First-principles data

GaAlInP3 [P3m1] | DFT (PBEsol) | formation energy per atom: -0.37 eV per atom
HfTeS2 [P2_1/m] | DFT (PBE) (remark: doubtful: it includes the strain energy of another functional's geometry) | formation energy per atom: -1.07 eV per atom
TaPbSi2C2Ge2 [P2] | SCAN (remark: doubtful: it includes the strain energy of another functional's geometry) | formation energy per atom: 0.49 eV per atom
MgCdZn2O4 [I-42m] | SevenNet-0 (machine-learned potential) | formation energy per atom: -1.64 eV per atom